crystal; symmetry; functional; incompressibility [GPa]
CaEr2S4 (calcium erbium sulfide); Pnma; r2SCAN; 70
Ta2Si3As; P2_1/m; r2SCAN; 178
LiY4AlSi2; Pmm2; r2SCAN; 65
Tl4Pa5O15; P4/mmm; r2SCAN; 141
SrPbW2O8; I-4; r2SCAN; 75
Sn2(OH)Cl2F3; C2/m; r²SCAN+rVV10; 18
Cu7NiO4; R-3m; r2SCAN; 106
NaSrBO3 (sodium strontium orthoborate); P2_1/c; r2SCAN; 80